[HSE06 on r2SCAN geometries] Se-doped AlSb (F-43m, 6.25% of Sb sites substituted, 1.1×10²¹ cm⁻³), periodic array of neutral dopants, at the undoped r2SCAN+rVV10 lattice, no spin-orbit coupling (remark: not checked against measurements; its carriers are neither clearly free nor bound; the conduction band edge is ill-defined): ΔEC on doping, lowest sublevel of the split edge = -0.177 eV, spectral weight carried by the lowest level arising from the conduction-band-edge splitting = 58 %, dopant-induced shift of the second-lowest CBM sublevel = 0.086 eV, spectral weight (split conduction band edge, 2nd-lowest level) = 38 %
[HSE06 on r2SCAN geometries] Sn-doped MgZnO2 (Pmc2₁), 6.25% Sn_Mg, 1.3×10²¹ cm⁻³, ordered alloy, periodic array of neutral dopants, at the undoped r2SCAN lattice, no spin-orbit coupling (remark: not checked against measurements; the conduction band edge is ill-defined): ΔEC on doping, lowest sublevel of the split edge = -2.057 eV, spectral weight carried by the lowest level arising from the conduction-band-edge splitting = 27 %, dopant-induced shift of the second-lowest CBM sublevel = 0.518 eV, spectral weight (split conduction band edge, 2nd-lowest level) = 70 %
[LAK on r2SCAN geometries] Ge-doped MgZnO2 (Pmc2₁), 6.25% Ge_Zn, 1.3×10²¹ cm⁻³, ordered alloy, periodic array of neutral dopants, at the undoped r2SCAN lattice, site symmetry m, no spin-orbit coupling (remark: not checked against measurements; another form is close in energy, and other methods may prefer it; the conduction band edge is ill-defined): ΔEC on doping, lowest sublevel of the split edge = -1.420 eV, spectral weight carried by the lowest level arising from the conduction-band-edge splitting = 29 %, dopant-induced shift of the second-lowest CBM sublevel = 0.456 eV, spectral weight (split conduction band edge, 2nd-lowest level) = 68 %
[TASK on r2SCAN geometries] InP (F-43m) with B replacing 3.12% of the In atoms (6.1×10²⁰ cm⁻³), periodic array of neutral dopants, at the undoped r2SCAN+rVV10 lattice, no spin-orbit coupling (remark: not checked against measurements): ΔEC on doping, lowest sublevel of the split edge = -0.226 eV, spectral weight carried by the lowest level arising from the conduction-band-edge splitting = 79 %, dopant-induced shift of the second-lowest CBM sublevel = 0.390 eV, spectral weight (split conduction band edge, 2nd-lowest level) = 18 %
[TASK on r2SCAN geometries] GaN (hexagonal, P63mc) with 6.25% Sn occupancy on the N site (2.7×10²¹ cm⁻³), periodic array of neutral dopants, at the undoped r2SCAN lattice, no spin-orbit coupling (remark: not checked against measurements): energy change from undoped to doped crystal for the lowest majority-spin sublevel of the conduction band minimum = -0.165 eV, spectral weight of the lowest level arising from conduction-band-edge splitting in the majority-spin channel = 73 %, energy change from undoped to doped crystal for the second-lowest majority-spin sublevel of the conduction band minimum = 1.613 eV, majority-spin spectral weight of the second-lowest level of the split bottom of the conduction band = 8 %
[TASK on r2SCAN geometries] AlSb (F-43m) with Se replacing 1.56% of the Sb atoms (2.7×10²⁰ cm⁻³), periodic array of neutral dopants, at the undoped r2SCAN+rVV10 lattice, no spin-orbit coupling (remark: not checked against measurements; its carriers are neither clearly free nor bound; the conduction band edge is ill-defined): ΔEC on doping, lowest sublevel of the split edge = -0.107 eV, spectral weight carried by the lowest level arising from the conduction-band-edge splitting = 54 %, dopant-induced shift of the second-lowest CBM sublevel = 0.071 eV, spectral weight (split conduction band edge, 2nd-lowest level) = 44 %
[r2SCAN on r2SCAN+rVV10 geometries] titanium-doped 2H-MoS2 (P63/mmc) at a doping level of 3.7×10²⁰ atoms/cm³ (2% Mo-site substitution), bulk layered crystal, periodic array of neutral dopants, at the undoped r2SCAN+rVV10 lattice, no spin-orbit coupling (remark: not checked against measurements; its carriers just fill a band of the ordered array, and might be free in a random alloy): ΔEC on doping, lowest sublevel of the split edge = 0.023 eV, spectral weight carried by the lowest level arising from the conduction-band-edge splitting = 89 %, dopant-induced shift of the second-lowest CBM sublevel = 0.069 eV, spectral weight (split conduction band edge, 2nd-lowest level) = 8 %
[LAK on r2SCAN geometries] GaAlAs2 (P-4m2) with Be on 6.25% of the Ga sites (6.8×10²⁰ cm⁻³), ordered alloy, periodic array of neutral dopants, at the undoped r2SCAN lattice, no spin-orbit coupling (remark: not checked against measurements): ΔEC on doping, lowest sublevel of the split edge = 0.037 eV, spectral weight carried by the lowest level arising from the conduction-band-edge splitting = 50 %, dopant-induced shift of the second-lowest CBM sublevel = 0.095 eV, spectral weight (split conduction band edge, 2nd-lowest level) = 39 %